DFT results

When a neutral Pd-on-Y antisite in LaYPd2 (P4/mmm) (32-atom cell) is calculated with r²SCAN+rVV10, the mean density of states in a window of roughly ±0.4 eV centred on E$_{F}$ is 0.638 states/eV per atom.

We ran HSE12s on the (10$\bar{1}$0) face of YRuCo$_{2}$Ga$_{4}$ (R$\bar{3}$m, #166) (film thickness 3.5 Å) and found that its theoretical band gap is 0.0 eV.